Simulation summary

Sn5GeSi3C (Cm) | PET-MAD-S 1.6 (machine-learned potential) | bulk modulus B_0 65 GPa
TaCu2 (Immm) | r2SCAN+SOC | near-Fermi-level density of states (DOS, window half-width ≈ 0.2 eV) 0.328 states/eV per atom | mean magnitude of the group velocity on the Fermi surface 5.186 10⁵ m/s
CaLa2ZrO6 (R3) | GGA-PBEsol | volume 14.7 A^3/atom
PbZnSn2Se4 (C2/m), on the lattice of PbCdSn2Se4 | HISS+SOC | theoretical smallest direct gap 0.921 eV
ZrNi6Al (P4/mmm), under 16 GPa | HISS (remark: without LO-TO splitting) | highest phonon wavenumber at q = 0 (without LO–TO splitting) 375 cm^-1
Ti3AlN4 (Pm-3m) | LDA | near-Fermi-level density of states (DOS, window half-width ≈ 0.4 eV) 0.365 states/eV per atom | AlN–TiN mixing energy (Fm-3m endmembers as reference) 118.1 meV atom⁻¹
AlNbO4 (P21/c) | GGA-PBEsol (remark: without LO-TO splitting) | highest phonon wavenumber at q = 0 (without LO–TO splitting) 848 cm^-1
Hf2PtSe6 (R-3), keeping the Hf2ZrSe6 lattice | r2SCAN+D3(BJ) | softest optical mode frequency at q = 0 (negative if unstable) 48.16 cm^-1
Sr2NbO4 (I4/mmm), under 10 GPa | GGA-PBEsol (remark: without LO-TO splitting) | highest phonon wavenumber at q = 0 (without LO–TO splitting) 728 cm^-1
Ag2InGaSe2Te2 (C2), +3% biaxial strain in the (001) plane, other dimensions held | GGA-PBEsol (remark: without LO-TO splitting) | highest phonon wavenumber at q = 0 (without LO–TO splitting) 196 cm^-1
MnFe2Pb3 (Cmmm) | MS1 (remark: doubtful: it includes the strain energy of another functional's geometry) | ΔH_f 0.18 eV atom⁻¹
Pt2Mo-type VNi2 (Immm), -2.4% biaxial strain in the (001) plane | PET-OMAD-S (machine-learned potential) | softest optical mode frequency at q = 0 (negative if unstable) 204.7 cm^-1
VCr3B2 (Fmm2), uniaxially strained by +1.6% along [001], zero transverse strain | GGA-PBEsol | softest optical mode frequency at q = 0 (negative if unstable) -129.7 cm^-1
Heusler MgNi2In | PET-OMat-S (machine-learned potential) | volume 14.7 A^3/atom
TlF (P4/nmm), under 0.5 GPa | HSE06+BSE | n at 589 nm including e–h interaction 2.625; vs experiment: TlF (Pbcm) at ambient pressure: refractive index = 2.055 (at 589 nm)
Na2BaSiSe4 (I-42m) | BLYP | orientationally averaged electronic relative permittivity ε_r,∞ 4.788 | static refractive index n(0) averaged over directions 2.188 | optical birefringence (extraordinary minus ordinary) 0.054
AuH4WNS4 (I-4) | vdW-DF2 | effective mass of electrons 1.83 m0
ordered chalcopyrite ZnSnP2 | GGA-PBEsol | ΔH_f -0.19 eV atom⁻¹; vs experiment: formation enthalpy = -86.6 kJ/mol
Y3InN (Pm-3m) | GGA-PBEsol | density 6.093 g/cm3 | average nearest-neighbor distance 2.577 Å | cell parameter a 4.759 Å | Y–neighbour distance averaged over the 2 closest atoms 2.380 Å
Pt3Pd3Ag3In2Si (Cmm2) | PET-OMat-S (machine-learned potential) | arithmetic mean of the Voigt and Reuss shear moduli 14.04 GPa | VRH-averaged elastic modulus E 40.58 GPa | ν_VRH 0.445 | v_L (polycrystal) 3.401 km s⁻¹ | polycrystalline transverse sound velocity 1.070 km s⁻¹ | θ_D from the mean sound velocity 141.8 K
gahnite (ZnAl2O4) | r2SCAN+D3(BJ)-ATM | theoretical smallest direct gap 4.816 eV
Fr2Li2Hg2Te3Se (C2) | r²SCAN | density 6.479 g/cm3 | average nearest-neighbor distance 2.995 Å | cell parameter a 6.549 Å | lattice parameter b 15.80 Å | unit-cell parameter c 6.551 Å | angle between the a and c axes of the conventional cell 90.27 deg
Ag5Sn (P-62m) | PET-OMat-S (machine-learned potential) | softest optical mode frequency at q = 0 (negative if unstable) 53.25 cm^-1
SrCa3S4 (P4/mmm) | HSE | theoretical band gap 3.41 eV